First-principles data

* low-density a-InGaZnO4 (ρ = 5.53 g/cm³), Zn atom (neighbours O at 1.89, 2.16, 2.19 and 2.29 Å; H at 1.63 Å; nearest metal In at 2.92 Å; 1.63 Å from the defect) at interstitial H (charge -1; as H on metal; nearest metals Zn at 1.6 Å, In at 2.0 Å, Zn at 3.2 Å, Zn at 3.3 Å and In at 3.7 Å): LAK on r²SCAN geometries (remark: such values missed their lab check; a learned potential made the glass; usually not the lowest form at this charge) quadrupole coupling C_Q of ⁶⁷Zn -25.7 MHz, field-gradient asymmetry η 0.76